Computed values

Ta6TiC3S6 (C2/m) | DFT (r2SCAN) | Ti 3d orbital occupancy per atom: 2.8 | normalized first moment of the occupied Ti 3d projected density of states about E_F: -2.39 eV | Ta 5d orbital occupancy per atom: 3.8 | C 2p orbital occupancy per atom: 3.4 | normalized first moment of the occupied C 2p projected density of states about E_F: -5.24 eV | S 3p orbital occupancy per atom: 4.5
TlBiZn2Cl8 (R-3) | r2SCAN+rVV10 | Tl 6s orbital occupancy per atom: 2.0 | Tl 6s-band center vs. VBM (occupied states): -3.02 eV | Tl 6p orbital occupancy per atom: 0.6 | Bi 6s orbital occupancy per atom: 2.0 | Bi 6s-band center vs. VBM (occupied states): -9.22 eV | Bi 6p orbital occupancy per atom: 1.8
SnAc3N (Pm-3m) | r2SCAN+rVV10 | Ac 6d orbital occupancy per atom: 1.8 | normalized first moment of the occupied Ac 6d projected density of states about E_F: -2.13 eV | Ac 5f orbital occupancy per atom: 0.3 | normalized first moment of the occupied Ac 5f projected density of states about E_F: -2.45 eV | Sn 5s orbital occupancy per atom: 1.3 | normalized first moment of the occupied Sn 5s projected density of states about E_F: -7.36 eV
PdRuLaGe2 (I-4m2) | DFT (r2SCAN) | Pd 4d orbital occupancy per atom: 9.2 | normalized first moment of the occupied Pd 4d projected density of states about E_F: -4.11 eV | Ge 4s orbital occupancy per atom: 1.3 | normalized first moment of the occupied Ge 4s projected density of states about E_F: -9.29 eV | Ge 4p orbital occupancy per atom: 2.7 | normalized first moment of the occupied Ge 4p projected density of states about E_F: -3.51 eV